Simulation summary

- Ga<sub>3</sub>Rh<sub>2</sub>Sr<sub>2</sub> (C2/m), Pd-on-Rh substitution, sublattice concentration 1/8: r2SCAN meta-GGA (remark: doubtful: the cells may differ in a second way, such as a distortion that only some of them made, so their differences needn't come from the stated change) density of states within about 0.4 eV of the Fermi level 0.391 states/eV per atom
- WTiB<sub>2</sub> (Amm2), neutral Ti-on-W antisite, simulation box of 28 atoms: r2SCAN+rVV10 density of states within about 0.4 eV of the Fermi level 0.218 states/eV per atom
- Ca<sub>3</sub>SiO (Imma), Ir-on-Ca substitution (10-fold site), sublattice concentration 1/18: DFT-LDA (remark: doubtful: it includes the strain energy of another functional's geometry) substitution energy 3.90 eV
- Ga3Al2NP4 (Cm), (010) surface, 7.5 Å film: PBEsol+D3(BJ) (remark: doubtful: it includes the strain energy of another functional's geometry) surface energy 1.22 J/m²
- (100)-oriented Zn<sub>2</sub>Ag<sub>2</sub>Sr surface (P4/nmm), 4.5 Å thick film: HISS (remark: doubtful) density of states within about 0.2 eV of the Fermi level 0.387 states/eV per atom
- SnRuCe (C2/m): DFT (PBEsol) formation energy -0.61 eV per atom
- Sn<sub>6</sub>AuCo (R-3), Fe-on-Co substitution, sublattice concentration 1/4: DFT (PBEsol) (remark: doubtful) density of states within about 0.4 eV of the Fermi level 0.555 states/eV per atom
- Ta2Nb4CN5 (P-6m2), neutral Nb-on-Ta antisite, 48-atom cell: r2SCAN meta-GGA density of states within about 0.4 eV of the Fermi level 0.280 states/eV per atom
- Ag<sub>7</sub>Pd<sub>2</sub> (P-62m): EAM (force field) shear modulus (Hill average) 29.50 GPa, Young's modulus (Hill average) 81.15 GPa, elastic constant C11 159.3 GPa, elastic constant C12 88.84 GPa, elastic constant C13 72.79 GPa, elastic constant C33 189.7 GPa
- Y3Au2Ga (P4/mmm): DFT-LDA density of states within about 0.4 eV of the Fermi level 0.691 states/eV per atom
- Mg7In2Ga2 (C2/m): r2SCAN meta-GGA density of states within about 0.4 eV of the Fermi level 0.334 states/eV per atom
- magnesium sulfate (Pmn2<sub>1</sub>), neutral vacant O site (site 2 of 3), simulation box of 24 atoms: HISS calculated widest gap near the Fermi level 8.202 eV, calculated gap between filled and empty levels 8.202 eV
- RuPd<sub>3</sub>La<sub>2</sub>Ge<sub>4</sub> (P-4m2), neutral Ru-on-Pd antisite (5-fold site), 30 atoms per supercell, pure elements as reference: SOGGA11 (remark: doubtful: it includes the strain energy of another functional's geometry) formation energy 0.82 eV
- Na2ScSbSe4 (P2/m): PET-OMat-S+D3(BJ) (machine-learned potential) volume 23.6 Å³ per atom
- TaSn2 (Fddd), (010) surface, 4.9 Å film: DFT (PBEsol) work function 4.14 eV
- Cu<sub>6</sub>Ag<sub>6</sub>RuCo<sub>3</sub> (Pm): MACE-MPA-0 (machine-learned potential) volume 14.4 Å³ per atom
- (101)-oriented Hg<sub>2</sub>SiTe<sub>4</sub> surface (I-42m), 16.7 Å thick film: r2SCAN meta-GGA ionization energy 5.40 eV
- CuTi<sub>3</sub> (P4/mmm), neutral Cu-on-Ti antisite (next to 4 Cu and 8 Ti), in the copper-rich limit, using a cell of 32 atoms: PET-OMAD-S (machine-learned potential) formation energy 0.08 eV
- (001)-oriented NaCl-type plutonium monoantimonide surface, 12.3 Å thick film: r2SCAN meta-GGA work function 4.10 eV
- CaHSBr (P6<sub>3</sub>mc), Se-on-Br substitution, sublattice concentration 1/18: HSE06 hybrid DFT calculated widest gap near the Fermi level 3.112 eV, calculated gap between filled and empty levels 1.817 eV, net spin moment of the cell 1 μB
- HgBa<sub>2</sub>AsP (Cmc2<sub>1</sub>): TPSS calculated band gap 0.22 eV
- molybdenum diphosphide (Cmc2<sub>1</sub>), Rh-on-Mo substitution, sublattice concentration 1/12: HSE06 hybrid DFT density of states within about 0.4 eV of the Fermi level 0.093 states/eV per atom
- Pu2TaRh9 (P-3m1): DFT (PBEsol) shear modulus (Hill average) 99.14 GPa, Young's modulus (Hill average) 263.5 GPa, highest zone-centre vibration of the computed cell 217.3 cm⁻¹, Poisson's ratio (Hill average) 0.329, longitudinal speed of sound in a polycrystal 5.122 km/s, transverse speed of sound in a polycrystal 2.587 km/s
- Mn4C (Pm-3m): HSE06 hybrid DFT density of states within about 0.4 eV of the Fermi level 0.520 states/eV per atom, spin polarisation near the Fermi level -55.09 %, largest spin moment on one atom 4.250 μB
- In2AsSb (P1), neutral Sb vacancy (site 2 of 2), 32-atom cell, from the pure elements: AM05 (remark: doubtful: it includes the strain energy of another functional's geometry) formation energy 2.24 eV
- Ag<sub>2</sub>B<sub>2</sub>MnO<sub>6</sub> (R-3), Ge-on-B substitution, sublattice concentration 1/8: DFT (PBEsol) (remark: doubtful: two programs disagree under PBEsol) largest spin moment on one atom 3.622 μB
- VTiCl<sub>6</sub> (C2/m): r2SCAN+D3(BJ) largest spin moment on one atom 2.240 μB
- Sr2Ni3 (Immm): BLYP volume 21.7 Å³ per atom
- MoSeTe (Imm2), ultrathin sheet, 1L: rVV10 ionization energy 5.15 eV
- Zr<sub>4</sub>S<sub>7</sub>Se (Cm), ultrathin sheet, 3-layer stack: r2SCAN meta-GGA ionization energy 6.58 eV
- (100)-oriented Al<sub>3</sub>Y<sub>2</sub>Si<sub>2</sub> surface (C2/m), 14.9 Å thick film: DFT (PBEsol) density of states within about 0.2 eV of the Fermi level 0.460 states/eV per atom
- Pt<sub>2</sub>B (P6<sub>3</sub>/mmc): DFT (PBEsol) volume 12.5 Å³ per atom